PBEsol ΔSCF on r2SCAN+rVV10 geometries predicts that an F atom (bonded to H, and to Al of the surface; donating an H bond to O) of intact adsorbed HF on bare a-Al2O3 surface (θ = 0.90 nm⁻²) (remark: its lab check passed, but had no case like this; one small patch, and a learned potential made the glass; at best metastable, as a reacted form is lower) has a F 1s BE (vs. E_vac of the adsorbate-free surface, one-point calibration to experiment) of 692.45 eV.
HSE06 ΔSCF on r2SCAN+rVV10 geometries gives an F atom (bonded to O of the surface) of reacted F2 (split into F (on Si) and FHO (with OH from the slab, with no bond to the surface)) on a-SiO2 functionalized with OH at 4.1 groups/nm² (θ = 0.69 nm⁻²) (remark: its lab check passed, but had no case like this; one small patch, and a learned potential made the glass; the surface is metastable, as it has a lower form; other products may be lower; less sure, as electrons probably drifted into a level that the hole pulls down) a F 1s BE (vs. E_vac of the adsorbate-free surface, one-point calibration to experiment) of 693.19 eV.